First-principles data

At the r2SCAN meta-GGA level, the (100) surface of HfVSi (P4/nmm) (3.6 Å film) shows a mean nearest-neighbor separation of 2.523 Å, a slab thickness between the outermost nuclei of 1.963 Å and a closest atom–atom distance of 2.471 Å.
According to rev-vdW-DF2, a sheet of ordered W0.5Mo0.5SeTe (Cm) (number of layers: 1) has a mean nearest-neighbor separation of 2.602 Å, a distance between the outermost atomic planes of 3.785 Å, a cell length a of 3.413 Å and a lattice parameter b of 5.888 Å.
At the DFT (PBE) level, the (010) facet of CdHgZnTe3 (Cm) (t_film = 9.2 Å) shows a mean nearest-neighbor separation of 2.708 Å, a slab thickness between the outermost nuclei of 7.426 Å and a closest atom–atom distance of 2.621 Å.
At the DFT (PBE) level, the (010) surface of monoclinic Ga2S3 (Cc) (9.8 Å film) shows a mean nearest-neighbor separation of 2.266 Å, a slab thickness between the outermost nuclei of 9.564 Å and a closest atom–atom distance of 2.196 Å.